Interstitial Fe in ZrO2 in P42/nmc was studied in DD-RSH-CAM (remark: a lower state may be missing; this method missed its lab check on levels), where its ZPL energy for hole capture by the +2 charge state equals 3.50 eV, its reorganisation energy λ for hole capture by a centre of charge +2 equals 1.22 eV, its average phonon energy for hole capture in charge state +2 equals 66 meV, its lower-bound Huang-Rhys factor for capture of a hole by the defect with charge +2 equals 18.6, its classical barrier ΔE_b for non-radiative hole capture in the +2 charge state equals 1.06 eV and its PL peak position for radiative hole capture by the +2 charge state equals 2.28 eV.
Within RPBE//r²SCAN+rVV10, the reaction Zr* + 4 F* + Zn(C2H5)2(g) → Zr vacancy + ZrF3(C2H5)(g) + ZnF(C2H5)(g) at a top Zr atom (originally bonded to 6 F) on β-ZrF4(-111) (1.80 nm² cell) (remark: r2SCAN+rVV10 missed its lab check on which materials etch) is found to have an energy change of the overall reaction per etched atom of 1.66 eV.
Within RPBE//rev-vdW-DF2, scission of surface-bound Zn(C₂H₅)₂ into surface-bound Zn(C₂H₅) and C₂H₅ on Mo(110) predosed with Zn to 14.3 atoms/nm² (cell cross-section 1.12 nm^2) is found to have an E_TS − E(gas-phase reactant) of 0.51 eV and a ΔE_a,app (covered − clean), with gas-phase reference states of 1.03 eV.
Within DFT (r2SCAN), a neutral Si vacancy in hexagonal TaSi₂ (tantalum disilicide) in P6₂22, #180 (referenced to elemental Si) (remark: not checked against measurements) is found to have an E_form of 1.94 eV.